Simulation summary

Crystal, System, Theory, Remark, Result
adsorbate-free Si(001)-(2x1), "band of the wag of SiH2 bonded to Cl and Si (one mode per cell) at the reacting site after the step SiH3Cl(g) → SiH2Cl* + H* (at the two atoms of one dimer (bare Si and bare Si)), cell covering 2.4 square nanometres", rev-vdW-DF2, not checked against measurements; the product may have lower forms, infrared band strength per cell for out-of-plane polarisation 46 km/mol
amorphous SiO₂ with 4.1 OH/nm², "band of the bend of OH bonded to Si (mixed with the Si-O stretch of OH bonded to Si; motion of the slab's own bonds; the 2nd highest in wavenumber of 4 such; one mode per cell) at the reacting site before the step O-H* + Hf(NEtMe)4 → O-Hf(NEtMe)3* + HNEtMe, cell covering 1.5 square nanometres", rev-vdW-DF2, "not checked against measurements; one small patch, and a learned potential made the glass", infrared band strength per cell for out-of-plane polarisation 0.0 km/mol
fully passivated Ge(100)-2×1 with one OH on each dimer atom along one side of the row and one H on each along the other, "band of the bend of OH bonded to Ge and Hf (the lower in wavenumber of 2 such; one mode per cell) at the reacting site after the step O-H* + HfCl4 → O-HfCl3* + HCl, cell covering 1.3 square nanometres", r2SCAN+rVV10, "not checked against measurements; this method's intensities are noisy on Si and Ge, and weak ones by twofold or more; the product may have lower forms", infrared band strength per cell for out-of-plane polarisation 1.5 km/mol
"β-Si₃N₄(0001) (NH₂: 6.0 nm⁻², NH: 6.0 nm⁻²)", "band of the bend of NH bonded to two Si (one mode per cell) at the reacting site after the step N-H* + SiMe3Cl → N-SiMe3* + HCl, cell covering 1.5 square nanometres", DFT (PBEsol), not checked against measurements; the product may have lower forms, infrared band strength per cell for out-of-plane polarisation 70 km/mol
"NH₂/H-terminated AlN(101̄0) (one NH₂ on each surface Al, one H on each surface N)", "band of the Al-N stretch of NH2 bonded to Al (mixed with the motion of the slab's own bonds; one mode per cell) at the reacting site after the step N-H* + HfCl4 → N-HfCl3* + HCl, cell covering 0.9 square nanometres", r2SCAN+rVV10, not checked against measurements; noisy force constants; the product may have lower forms, infrared band strength per cell for out-of-plane polarisation 21 km/mol
"hydroxylated bixbyite In2O3(111), with 3.4 bridging OH per nm²", "band of the O-H stretch of OH bonded to three In (3 modes per cell), 1.8 nm² cell", rev-vdW-DF2, not checked against measurements, infrared band strength per cell for out-of-plane polarisation 44 km/mol
hydroxylated α-Al₂O₃(0001) surface with 15.3 bridging OH groups per nm², "band of the O-H stretch of OH bonded to two Al (the lower in wavenumber of 2 such; 2 modes per cell) at the reacting site before the step O-H* + HfCl4 → O-HfCl3* + HCl, cell covering 1.4 square nanometres", DFT (PBEsol), not checked against measurements, infrared band strength per cell for out-of-plane polarisation 14 km/mol
"fluorinated wurtzite ZnO(10-10), with 11.9 F per nm²", "band of the antisymmetric Zn-F stretch of F bonded to three Zn (mixed with the skeletal bend at Zn bonded to four F and O; skeletal bend at Zn bonded to two F and two O; 12 modes per cell), 1.3 nm² cell", DFT (PBEsol), "not checked against measurements; less sure, as it couples to atoms that were held; rough, from few k-points", IR intensity per cell summed over both in-plane directions 1200 km/mol
"hydroxylated MgO(111), with 13.1 bridging OH per nm²", "band of the rock of CH3 bonded to Si (the 2nd highest in wavenumber of 3 such; 2 modes per cell) at the reacting site after the step O-H* + SiMe3(NMe2) → O-SiMe3* + HNMe2, cell covering 0.9 square nanometres", DFT (PBEsol), "not checked against measurements; the product may have lower forms; rough, from few k-points", IR intensity per cell summed over both in-plane directions 47 km/mol